Calculated properties

AlBN2 in P3m1, no. 156, -3% biaxial strain in the (0001) plane
functional: GLLB-SC
calculated band gap Eg: 5.83 eV

zincblende zinc(II) sulfide in F-43m, no. 216
functional: PBEsol+U
calculated band gap Eg: 2.20 eV
measured: band gap 3.54 eV (zincblende, 300 K, direct)

LiMn2Se4 in Fd-3m, no. 227
functional: rSCAN
calculated band gap Eg: 0.00 eV

CrNbCN in R3m, +4.5% shear strain between [11-20] and [1-100]
functional: DFT (PBE)
calculated band gap Eg: 0.00 eV

cubic tungstic oxide, +1.5% biaxial strain in the (110) plane
functional: DFT (r2SCAN)
calculated band gap Eg: 0.86 eV
measured: unstrained WO3 (γ, monoclinic I): band gap 2.6 eV (298 K)

SnVS4, nanosheet
functional: RPBE
calculated band gap Eg: 0.00 eV

In2Ga3As5 in R3m, on the lattice of In2Ga3P5
functional: r2SCAN+rVV10
calculated band gap Eg: 0.73 eV
measured: Ga0.6In0.4As (alloy, F-43m): band gap 0.9 eV (polycrystal, direct, n-type, extrapolated to 0 K, optical absorption)

scandium aluminate in R3c, no. 161
functional: HSE03
calculated band gap Eg: 6.37 eV

Mg3ZnSe4 in C2/m
functional: PBEsol+D3(BJ)
calculated band gap Eg: 0.83 eV

AgBiCr2O8 in I-4, no. 82, +3.6% shear strain between [100] and [001]
functional: DFT (PBEsol)
calculated band gap Eg: 1.30 eV

GeSi3C6 in R3m, no. 160
functional: DFT (r2SCAN)
calculated band gap Eg: 0.00 eV

ScCu2AlO4 in P-3m1, on the lattice of ScCu2GaO4
functional: GW (G0W0@PBE)
calculated band gap Eg: 3.03 eV

2H-SnS2 in P-3m1, +1% biaxial strain in the (0001) plane
functional: GW (G0W0@PBE)
calculated band gap Eg: 1.97 eV
measured: unstrained SnS2 (hexagonal, P-3m1): band gap 2.22 eV (300 K)

KLiNb2O6 in R3m, R3m order with 70% unlike pairs
functional: DFT (r2SCAN)
calculated band gap Eg: 1.23 eV

Gd2SeP in R-3m, no. 166, +0.5% biaxial strain in the (0001) plane
functional: DFT (PBE)
calculated band gap Eg: 0.00 eV

Rb2PtC2 in P-3m1, on the lattice of K2PtC2
functional: HSE06@PBE
calculated band gap Eg: 2.02 eV

W in P63/mmc
functional: PBEsol+SOC
calculated band gap Eg: 0.00 eV
measured: W (phase not stated): band gap 0 eV (a metal, no gap)

Pb2Cd4Se3Te3 in P3m1
functional: DFT (PBEsol)
calculated band gap Eg: 0.42 eV

Ga5AlN6 in Cm, no. 8
functional: HSE06@PBE
calculated band gap Eg: 3.29 eV

PbSiC2 in R3m
functional: LAK
calculated band gap Eg: 0.88 eV

Al2AsSb in R3m, no. 160, +1% biaxial strain in the (11-20) plane
functional: DFT (PBE)
calculated band gap Eg: 0.29 eV

Ga2PSb in P3m1, no. 156, +2% biaxial strain in the (0001) plane, other dimensions held
functional: BLYP
calculated band gap Eg: 0.00 eV

K2NaCl3 in I4/mmm, no. 139, -2% biaxial strain in the (001) plane
functional: PBE+D3(BJ)
calculated band gap Eg: 5.14 eV

BaCaFe2O6 in P4/mmm, no. 123, no spin
functional: SCAN
calculated band gap Eg: 0.00 eV

GeInSbSe4, sheet, on the lattice of GeBiSbSe4
functional: LDA (VWN)
remark: doubtful: the gap is so narrow that the bands may be crossed or inverted
calculated band gap Eg: 0.08 eV

Ta2WCo9 in R3m, no. 160
functional: PW91
calculated band gap Eg: 0.00 eV

orthorhombic barium bromide
functional: GLLB-SC
calculated band gap Eg: 7.34 eV

Co5Ag6Cu in P3m1, no. 156
functional: DFT (PBE)
calculated band gap Eg: 0.00 eV

Sn2ZrTiO6 in P4mm, no. 99
functional: B3LYP
calculated band gap Eg: 3.20 eV

HfZrN in Pm, no. 6
functional: DFT (LDA)
calculated band gap Eg: 0.00 eV

tungsten disulphide in Pa-3, no. 205, at 1 GPa
functional: LAK
calculated band gap Eg: 0.00 eV
measured: WS2 (phase not stated) at ambient pressure: band gap 1.4 eV (indirect, multilayer)

AgCu2Sn in R-3m, no. 166, at 4.5 GPa
functional: DFT (LDA)
calculated band gap Eg: 0.00 eV